the decomposition of surface-bound N₂ to 2 surface-bound nitrogen atoms on Mo(110) already carrying 10.7 F per nm² (periodic surface cell of 1.12 square nanometres) was studied in RPBE//rev-vdW-DF2 (remark: not checked against measurements; the layer rearranges into a higher form than its reference, and a lower one may exist; the layer has a lower arrangement that the search missed), where its ΔE_rxn (species adsorbed separately) equals -2.03 eV.
the reaction cyclo[CH(CH(CH3)2)CH2CH2CH(CH3)CH2CH2]* → cyclo[C(CH(CH3)2)CH2CH2CH(CH3)CH2CH2]* + H* on Ru(10-15) was studied in r2SCAN+rVV10//rev-vdW-DF2 (remark: not checked against measurements), where its ΔE_rxn (species adsorbed separately) equals -0.21 eV.
the reaction Mo(C6H6)* → Mo(cyclo[CCHCHCHCHCH])* + H* on Si-terminated tetragonal MoSi2(112) was studied in rev-vdW-DF2 (remark: this method puts whole depositions too far uphill), where its ΔE_rxn (species adsorbed separately) equals -0.16 eV.
the TaN(10-11) surface reaction TaCl₃* → TaCl₂* + Cl* (ε phase, N-terminated slab) was studied in optB88-vdW//rev-vdW-DF2 (remark: this method puts whole depositions too far uphill), where its ΔE_rxn (species adsorbed separately) equals -0.47 eV.